{"formula": "monoclinic Pb(O₂)Br₂", "sg": "C2/m, #12", "xc": "r2SCAN+rVV10", "electron effective mass at 3° from [101̄] [m_0]": 16, "electron m* (∥ b) [m_0]": 19, "electron effective mass at 6° from [101] [m_0]": 44}
{"formula": "K2H2P2O6·H2O", "sg": "P21/c", "xc": "DFT (r2SCAN)", "effective electron mass at 7° to the c direction [m_0]": 0.80, "electron m* (∥ b) [m_0]": 0.90, "electron mass in a direction 7° away from the perpendicular to the b–c plane [m_0]": 1.6}
{"formula": "orthorhombic Sb₂OSe₂", "sg": "Cmc2₁, #36", "xc": "DFT (r2SCAN)", "effective mass of electrons along the crystallographic c axis [m_0]": 0.26, "effective mass of electrons along the crystallographic a axis [m_0]": 0.27, "electron m* (∥ b) [m_0]": 0.33}
{"formula": "monoclinic MgCdP₂O₇", "sg": "C2, #5", "xc": "DFT (r2SCAN)", "electron effective mass at 14° from [101] [m_0]": 0.48, "electron m* (∥ b) [m_0]": 0.51, "electron effective mass at 7° from [101̄] [m_0]": 0.57}
{"formula": "orthorhombic KDyMo₂O₈", "sg": "Pbcn, #60", "xc": "DFT (r2SCAN)", "effective mass of electrons along the crystallographic c axis [m_0]": 2.5, "effective mass of electrons along the crystallographic a axis [m_0]": 3.2, "electron m* (∥ b) [m_0]": 16}
{"formula": "RbNaCeS3", "sg": "P21/m", "xc": "r2SCAN+rVV10", "electron m* (∥ b) [m_0]": 21}
{"formula": "trigonal Rb₃KMo₂O₈", "sg": "P3̄m1, #164", "xc": "DFT (r2SCAN)", "in-plane electron effective mass m*_ab [m_0]": 4.1, "effective mass of electrons along the crystallographic c axis [m_0]": 5.7}
{"formula": "trigonal BaHg₂F₆", "sg": "P3̄1m, #162", "xc": "DFT (r2SCAN)", "in-plane electron effective mass m*_ab [m_0]": 0.60, "effective mass of electrons along the crystallographic c axis [m_0]": 0.79}
{"formula": "WTe2", "sg": "P-6m2", "xc": "r2SCAN+rVV10", "in-plane electron effective mass m*_ab [m_0]": 0.46, "effective mass of electrons along the crystallographic c axis [m_0]": 0.66}
{"formula": "monoclinic PbBeSiO₄", "sg": "Cm, #8", "xc": "DFT (r2SCAN)", "electron m* (∥ b) [m_0]": 0.89, "m_e* (5° from c*) [m_0]": 1.5, "effective mass m_n* for electrons 5° away from the a axis [m_0]": 4.7}
{"formula": "orthorhombic Eu₂InSbO₇", "sg": "Imma, #74", "xc": "DFT (r2SCAN)", "effective mass of electrons along the crystallographic c axis [m_0]": 8.9, "electron m* (∥ b) [m_0]": 9.1, "effective mass of electrons along the crystallographic a axis [m_0]": 9.8}
{"formula": "Pr3OsO7", "sg": "Cmcm", "xc": "DFT (r2SCAN)", "effective mass of electrons along the crystallographic c axis [m_0]": 0.56, "effective mass of electrons along the crystallographic a axis [m_0]": 3.7, "electron m* (∥ b) [m_0]": 6.5}